Computed values

compound & symmetry & system & theory & remark & result \\
\hline
Rh2O3(II)-type Al2O3 & - & Te_Al, 12.5% Te-doped & DSH & - & theoretical occupied-unoccupied gap 2.546 eV; cell spin magnetic moment 1 μ_B; largest on-site spin moment 0.669 μ_B \\
tetragonal WO3 & P4/ncc & In_W, substituted fraction x = 1/8 & DFT (PBEsol) & - & theoretical occupied-unoccupied gap 0.000 eV \\
CrMnSb2O8 & Cmmm & neutral Mn_Sb, calculated in a cell of 24 atoms & r2SCAN meta-GGA & not the ground state & theoretical occupied-unoccupied gap 0.000 eV \\
ordered Ga0.75Al0.25As0.125Sb0.875 & P3m1 & neutral As_Al (site 1 of 2), calculated in a cell of 48 atoms & r2SCAN meta-GGA & - & theoretical occupied-unoccupied gap 0.000 eV \\
ordered InP0.4Sb0.6 & Cm & neutral Sb_In (site 3 of 5), calculated in a cell of 40 atoms & HSE06 hybrid DFT & - & theoretical occupied-unoccupied gap 0.000 eV \\
NiWO4 & P2/c & Y_W, substituted fraction x = 1/4 & SOGGA & not the ground state & theoretical occupied-unoccupied gap 0.000 eV \\
In2GaAl3N6 & Pm & Si_N (site 2 of 6), 16.7% Si-doped & WC & - & theoretical occupied-unoccupied gap 0.000 eV \\
ordered In0.6Al0.4As0.2Sb0.8 & C2 & P_Sb (site 3 of 4), substituted fraction x = 1/12 & DFT-LDA & - & theoretical occupied-unoccupied gap 0.000 eV \\
KTeOF3 & P2_1 & Sb_Te, substituted fraction x = 1/4 & r²SCAN50 & - & theoretical occupied-unoccupied gap 5.684 eV; cell spin magnetic moment 1 μ_B; largest on-site spin moment 0.189 μ_B \\
BaAg2SiSe2Te2 & Fmm2 & Cl_Se, substituted fraction x = 1/8 & DFT (PBEsol) & - & theoretical occupied-unoccupied gap 0.000 eV \\
ordered Sn0.5Ge0.5S0.5Se1.5 & C2/m & neutral Sn_S, calculated in a cell of 24 atoms & rVV10 & doubtful: it relaxed to a cell whose proportions differ from the given one's by over 8% & theoretical occupied-unoccupied gap 0.000 eV \\
Ni5SiSe2 & - & neutral Ni_Se in a sheet, calculated in a cell of 32 atoms & HSE06 hybrid DFT & doubtful: the moment doesn't fit the electron count, so bands are partly filled on this k-mesh & theoretical occupied-unoccupied gap 0.000 eV; cell spin magnetic moment 7.897 μ_B; largest on-site spin moment 1.209 μ_B \\
GaAl5As3Sb3 & Pm & neutral V_Sb (site 2 of 3), calculated in a cell of 24 atoms & DFT (PBEsol) & - & theoretical occupied-unoccupied gap 0.000 eV \\
ordered Cd0.5Hg0.5S0.5Se0.5 & Pm & Mg_Cd (site 1 of 2), substituted fraction x = 1/8 & DFT-LDA & - & theoretical occupied-unoccupied gap 0.047 eV \\
ZnGeO3 & Pnma & Se_Zn, substituted fraction x = 1/8 & GW (G₀W₀@HSE06) & - & theoretical occupied-unoccupied gap 2.650 eV \\
InGa6P2As5 & Imm2 & neutral V_As (site 1 of 5), calculated in a cell of 28 atoms & vdW-DF2 & - & theoretical occupied-unoccupied gap 0.000 eV \\
Cd2OS & P3m1 & neutral Cd_i, calculated in a cell of 36 atoms & DFT-LDA & - & theoretical occupied-unoccupied gap 0.000 eV \\
SnGe6Si & I-4 & Al substituting for Ge (site 2 of 3), 1 in 24 & DFT-LDA & - & theoretical occupied-unoccupied gap 0.000 eV \\
HgZnSeTe & P1 & - & DFT (PBEsol) & - & theoretical occupied-unoccupied gap 0.000 eV \\
Cs2Tl3Br5 & C2/m & Se substituting for Br (next to 2 Tl), 1 in 15 & DD-r²SCANH & - & theoretical occupied-unoccupied gap 2.538 eV; cell spin magnetic moment 1 μ_B; largest on-site spin moment 0.367 μ_B \\
ordered Ba0.5Sr0.5SnSe2 & P2/m & Ag_Sn (site 1 of 2), substituted fraction x = 1/8 & DD-r²SCANH & - & theoretical occupied-unoccupied gap 0.000 eV \\
SrBi2O6 & P-31m & P substituting for O, 1 in 18 & r²SCAN+D3(BJ) & - & theoretical occupied-unoccupied gap 0.000 eV \\
Cd3Hg3S4Se2 & P3m1 & neutral V_Se (next to 4 Hg), calculated in a cell of 36 atoms & HSE06 hybrid DFT & - & theoretical occupied-unoccupied gap 1.402 eV \\
AgNCO & R3m & neutral H_i, calculated in a cell of 32 atoms & HSE06 hybrid DFT & - & theoretical occupied-unoccupied gap 1.813 eV; cell spin magnetic moment 1 μ_B; largest on-site spin moment 0.304 μ_B \\